Calculated properties

A neutral v_{Ba} center (next to 4 Ba and 8 Sr) in monoclinic Ba5Sr5Mg2 [No. 12] (36-atom cell, from the pure elements) was studied in PBEsol, where its defect formation energy equals 1.01 eV. Within PBEsol, a neutral Ga vacancy in Hf3GaN [Cmcm] (30-atom cell, from the pure elements) is found to have a defect formation energy of 2.99 eV. Within HSE06, an Au_{Pd} center in monoclinic MnFe3PdNi [No. 6] (1 in 6) (remark: doubtful: it includes the strain energy of another functional's geometry) is found to have a substitution energy of 0.66 eV. Li substituting for Ta in Ba2LaTaO6 [R-3] (1 in 4) was studied in r²SCAN, where its calculated widest gap near the Fermi level equals 2.998 eV and its calculated gap between filled and empty levels equals 0.000 eV. Within HSE06, Au2Cu8Ge [C2/m] is found to have a calculated band gap of 0.00 eV. A neutral v_{Ru} center (site 2 of 3) in orthorhombic Ti2Ru3Ir3Al4 [No. 44] (24-atom cell) was studied in HSE06, where its density of states within about 0.4 eV of the Fermi level equals 0.141 states/eV per atom. Within LDA, monoclinic Hf2CuGe2 (001) [No. 12] (8.6 Å film) is found to have a calculated band gap of 0.00 eV. A Bi_{Zn} center in tetragonal CZTS [No. 82] (1 in 4) was studied in PBEsol, where its calculated gap between filled and empty levels equals 0.000 eV. Within PBEsol, orthorhombic Cu2TaNb3Sb6 [No. 42] is found to have an energy of formation of -0.21 eV/atom. Within PBEsol, Cd substituting for Zn in CuZnAs [F-43m] (1 in 8) is found to have a substitution energy of 0.32 eV. orthorhombic K2Ag2ZrTe4 [No. 21] was studied in DD-RSH-CAM, where its calculated widest gap near the Fermi level equals 2.457 eV and its calculated gap between filled and empty levels equals 2.457 eV. Within HSE06, tetragonal Hf3TiPd2 (110) [No. 99] (4.6 Å film) (remark: doubtful: it includes the strain energy of another functional's geometry) is found to have a surface energy of 1.90 J/m2. Within HSE12s, cubic YScZnIn (110) [No. 216] (10.0 Å film) is found to have a calculated band gap of 0.00 eV. Within PBEsol, a (010)-oriented slab of FrNa2Bi (about 8 Å thick (on the ordered crystal's own axes), with Li for the outermost Na) is found to have an electron affinity of 2.82 eV. Within LDA, C substituting for N in ZrNb2N3 [R32] (16.7% C) is found to have a density of states within about 0.4 eV of the Fermi level of 0.377 states/eV per atom. Within r²SCAN, triclinic Pd2BiO4 [No. 2] is found to have a density of states within about 0.4 eV of the Fermi level of 0.212 states/eV per atom.